compound; space group; case; theory; remark; result
c-silicon; -; substitutional carbon complexed with substitutional gallium (C_Si–Ga_Si), charge -1, C3v symmetry, local vibrational mode: the highest of 2, 2-fold degenerate; r²SCAN; -; "harmonic wavenumber 644 cm-1; harmonic wavenumber (64-site cell, one k-point) 637 cm-1; harmonic wavenumber (¹³C in place of ¹²C at the defect's C) 623 cm-1"
alpha-quartz silicon dioxide; P3221; phosphorus replacing silicon complexed with a fluorine interstitial (P_Si–F_i), charge +1, C1 symmetry, local vibrational mode: the only one, mainly a stretch of O-P; RPBE at r2SCAN's lattice; "its lab check passed, but had no case like this; may lie within the host's longitudinal optical band"; harmonic wavenumber 1205 cm-1